Calculated properties

monoclinic YTa3O9 (space group P2_1/m, no. 11); LDA; magnetic moment: 0.00 μB per atom
orthorhombic Pd4AlSb (space group Pnma, no. 62); r²SCAN; magnetic moment: 0.00 μB per atom